formula  method  V–Cl distance in the product (broken bond) [Å]  Mayer bond order (MBO) of the cleaved V–Cl bond in the product  newly formed V–Si bond distance in the product [Å]  Mayer's bond order for the new vanadium-silicon bond in the reaction product  newly formed Si–Cl bond distance in the product [Å]  Mayer's bond order for the new silicon-chlorine bond in the reaction product
gas-phase reaction between VCl4 and SiF2 yielding the insertion product V(SiClF2)Cl3  ωB97X-D3(BJ)  3.67  0.05  2.41  0.92  2.02  1.23